Computed values

[PBEsol with a finer k-mesh on r2SCAN+rVV10 geometries] short-circuited capacitor of monoclinic P21/c ZrO₂ (001) between Ta-terminated TaN(111) electrodes, 8 cation planes thick, clamped to the polar phase's lattice, twofold axis a along the polar phase's long axis, rock-salt TaN strained to fit the film, abrupt single-domain model (remark: the same calculation in HSE06 missed its lab check; a band edge may be pinned at the Fermi level): electron barrier (mean of both interfaces) = 0.23 eV, hole barrier (mean of both interfaces) = 3.42 eV
[LAK with a full core hole on r2SCAN geometries] amorphous gallium zinc oxide with an atomic Ga:Zn ratio of 1:1, O atom (neighbours Ga at 1.87 Å (which has 4 O), Ga at 1.90 Å (5 O), Zn at 1.96 Å (4 O)), defect-free quenched configuration #2, spectral broadening 1 eV, measured ZnO peak used as the energy calibration standard (remark: not checked against measurements; a learned potential made the glass): peak cross-section of the O K-edge absorption (1st of 3 peaks) = 1.04 Mb, peak cross-section of the O K-edge absorption (2nd of 3 peaks) = 0.88 Mb, peak cross-section of the O K-edge absorption (3rd of 3 peaks) = 0.54 Mb
[rev-vdW-DF2 on r2SCAN+rVV10 geometries] organosilicate glass (SiCOH) with one methyl group to each Si (modelled as Si22C22O33H66), reaction Si-O + H2S → Si-SH + H-O of one molecule with one Si-O bond, lowest found in a search over such bonds (remark: barely checked against measurements; the glass is a bond-switching model; probably about 0.2 eV too low, to judge by coupled cluster on molecules): transition-state energy (relative to the free gas and the empty glass) = 1.22 eV
[ωB97X-D3(BJ)] the gas-phase ligand exchange Pt(CH3)F5 + Al(CH3)3 → Pt(CH3)2F4 + Al(CH3)2F: Pt-C distance (new bond in the first product) = 2.06 Å, Pt-C Mayer bond order (new bond in the first product) = 0.80, Hirshfeld charge on the Pt in the first product = 0.77 e, Al-F distance (new bond in the second product) = 1.67 Å, Al-F Mayer bond order (new bond in the second product) = 1.06, Hirshfeld charge on the Al in the second product = 0.65 e